{"formula": "Ge(100)-(2×1) with every dimer capped by one OH and one H, the OH groups aligned on one side of the row", "case": "I atom (bonded to Ge of the surface) of reacted SiH2I2 (split into H3IO2Si (with H2O2 from the slab, with no bond to the surface), H (on Ge) and I (on Ge)), adsorbed at an areal density of 0.78/nm²", "xc": "r2SCAN ΔSCF on r2SCAN+rVV10 geometries", "remark": "not checked against measurements; other products may be lower", "core-level I 3d5/2 binding-energy shift (relative to I bonded to Si in gaseous SiH2I2) [eV]": -2.27, "initial-state part of the I 3d5/2 shift (relative to I bonded to Si in gaseous SiH2I2) [eV]": -0.16, "final-state (screening) part of the I 3d5/2 shift (relative to I bonded to Si in gaseous SiH2I2) [eV]": -2.11}
{"formula": "Si-terminated bare CoSi2(111) surface (outermost trilayer Si-Co-Si)", "case": "I atom (bonded to Hf; one of 2 alike) of intact adsorbed HfI4, adsorbed at an areal density of 0.91/nm²", "xc": "r2SCAN ΔSCF on r2SCAN+rVV10 geometries", "remark": "not checked against measurements; at best metastable, as a reacted form is lower", "core-level I 3d5/2 binding-energy shift (relative to I bonded to Hf in gaseous HfI4, after adding the adsorbate-free surface's work function) [eV]": -1.72, "initial-state part of the I 3d5/2 shift (relative to I bonded to Hf in gaseous HfI4, after adding the adsorbate-free surface's work function) [eV]": 0.08, "final-state (screening) part of the I 3d5/2 shift (relative to I bonded to Hf in gaseous HfI4, after adding the adsorbate-free surface's work function) [eV]": -1.80}
{"formula": "pristine iridium (111) substrate", "case": "I atom (bonded to Ti, and to 3 Ir of the surface) of intact adsorbed TiI4, adsorbed at an areal density of 0.98/nm²", "xc": "PBEsol ΔSCF on r2SCAN+rVV10 geometries", "remark": "not checked against measurements; partly dissociated, with a bond stretched by over 18%; at best metastable, as a reacted form is lower", "core-level I 3d5/2 binding-energy shift (relative to I bonded to Ti in gaseous titanium tetraiodide, after adding the adsorbate-free surface's work function) [eV]": -0.64}
{"formula": "clean (10-10) surface of GaN", "case": "I atom (bonded to Si, and to Ga of the surface; one of 2 alike) of intact adsorbed SiH2I2, adsorbed at an areal density of 1.01/nm²", "xc": "PBEsol ΔSCF on r2SCAN+rVV10 geometries", "remark": "not checked against measurements; at best metastable, as a reacted form is lower", "core-level I 3d5/2 binding-energy shift (relative to I bonded to Si in gaseous SiH2I2) [eV]": -0.31}